Simulation summary

Formula, Space group, Method, Result
Zr5CoBi3, P63/mcm, r²SCAN, Bi quadrupolar coupling constant C_Q (absolute value) 203 MHz; max. NQR freq. (Bi) 32.5 MHz
Y10RuAl3, P63/mmc, r²SCAN, Al quadrupolar coupling constant C_Q (absolute value) 5.07 MHz; max. NQR freq. (Al) 1.40 MHz
NbMoSi, P-62m, r²SCAN, Mo quadrupolar coupling constant C_Q (absolute value) 2.29 MHz; max. NQR freq. (Mo) 0.609 MHz
Rb3Zn2VF9, P-3m1, r²SCAN+U, V quadrupolar coupling constant C_Q (absolute value) 0.027 MHz; max. NQR freq. (V) 0.006 MHz
ScNbSi2, P2/c, r²SCAN, Nb quadrupolar coupling constant C_Q (absolute value) 17.2 MHz; max. NQR freq. (Nb) 2.85 MHz
C14H12F12I2N2, P-1, r²SCAN+rVV10, I quadrupolar coupling constant C_Q (absolute value) 2144 MHz; max. NQR freq. (I) 643 MHz
MgV2O2F6, C2, r²SCAN+U, V quadrupolar coupling constant C_Q (absolute value) 2.93 MHz; max. NQR freq. (V) 0.591 MHz; EFG tensor eigenvalue V_zz for O -1.21 ×10²¹ V/m²; O-site field-gradient asymmetry parameter 0.57; O quadrupolar coupling constant C_Q (absolute value) 0.746 MHz; max. NQR freq. (O) 0.212 MHz
La2Mn2Si2N, C2/m, r²SCAN, Mn quadrupolar coupling constant C_Q (absolute value) 27.2 MHz; max. NQR freq. (Mn) 7.92 MHz; EFG tensor eigenvalue V_zz for Si 4.26 ×10²¹ V/m²; Si-site field-gradient asymmetry parameter 0.01; EFG tensor eigenvalue V_zz for N -0.38 ×10²¹ V/m²; N-site field-gradient asymmetry parameter 0.78
ZnMnF4, P21/c, r²SCAN+U, Mn quadrupolar coupling constant C_Q (absolute value) 25.8 MHz; max. NQR freq. (Mn) 7.74 MHz
VMoS4, P-6m2, r²SCAN+rVV10, Mo quadrupolar coupling constant C_Q (absolute value) 4.10 MHz; max. NQR freq. (Mo) 1.23 MHz
MnRh5S, P4/mmm, r²SCAN, S quadrupolar coupling constant C_Q (absolute value) 4.07 MHz; max. NQR freq. (S) 2.04 MHz
MgNiFe4O8, R3m, r²SCAN+U, Ni quadrupolar coupling constant C_Q (absolute value) 4.21 MHz; max. NQR freq. (Ni) 2.11 MHz
C16H12Br2CuN8, P-1, r²SCAN+rVV10, Br quadrupolar coupling constant C_Q (absolute value) 223 MHz; max. NQR freq. (Br) 112 MHz
MgMnP2O7, P-1, r²SCAN+U, Mn quadrupolar coupling constant C_Q (absolute value) 59.6 MHz; max. NQR freq. (Mn) 17.9 MHz
SrMg2GeSi, I4mm, r²SCAN, Mg quadrupolar coupling constant C_Q (absolute value) 1.54 MHz; max. NQR freq. (Mg) 0.416 MHz; EFG tensor eigenvalue V_zz for Ge 9.74 ×10²¹ V/m²; Ge-site field-gradient asymmetry parameter 0.00; Ge quadrupolar coupling constant C_Q (absolute value) 46.2 MHz; max. NQR freq. (Ge) 7.69 MHz
ScCu, Cmcm, r²SCAN, Cu quadrupolar coupling constant C_Q (absolute value) 23.5 MHz; max. NQR freq. (Cu) 13.3 MHz
ZrNiZn4, Pmma, r²SCAN, Ni quadrupolar coupling constant C_Q (absolute value) 15.0 MHz; max. NQR freq. (Ni) 7.84 MHz
Sr2Cu2PuS5, C2/m, r²SCAN, Cu quadrupolar coupling constant C_Q (absolute value) 15.2 MHz; max. NQR freq. (Cu) 7.88 MHz
C6H8KNO4, C2/c, r²SCAN+rVV10, N quadrupolar coupling constant C_Q (absolute value) 1.26 MHz; max. NQR freq. (N) 1.06 MHz
Cs2HF, R-3m, r²SCAN+rVV10, H quadrupolar coupling constant C_Q (absolute value) 0.0009 MHz; max. NQR freq. (H) 0.0007 MHz; EFG tensor eigenvalue V_zz for F -0.029 ×10²¹ V/m²; F-site field-gradient asymmetry parameter 0.00
CsRe(PO4)2, P-3, r²SCAN, Re quadrupolar coupling constant C_Q (absolute value) 1344 MHz; max. NQR freq. (Re) 403 MHz; EFG tensor eigenvalue V_zz for P -5.67 ×10²¹ V/m²; P-site field-gradient asymmetry parameter 0.00
CaCu4Al2, I4/mmm, r²SCAN, Cu quadrupolar coupling constant C_Q (absolute value) 10.9 MHz; max. NQR freq. (Cu) 5.48 MHz; EFG tensor eigenvalue V_zz for Al -0.24 ×10²¹ V/m²; Al-site field-gradient asymmetry parameter 0.00; Al quadrupolar coupling constant C_Q (absolute value) 0.844 MHz; max. NQR freq. (Al) 0.253 MHz
Ta2VCr3, R-3m, r²SCAN, V quadrupolar coupling constant C_Q (absolute value) 0.790 MHz; max. NQR freq. (V) 0.169 MHz; EFG tensor eigenvalue V_zz for Cr 1.05 ×10²¹ V/m²; Cr-site field-gradient asymmetry parameter 0.96; Cr quadrupolar coupling constant C_Q (absolute value) 3.83 MHz; max. NQR freq. (Cr) 2.19 MHz
ScHf2Zr5, I4/mmm, r²SCAN, Hf quadrupolar coupling constant C_Q (absolute value) 371 MHz; max. NQR freq. (Hf) 74.1 MHz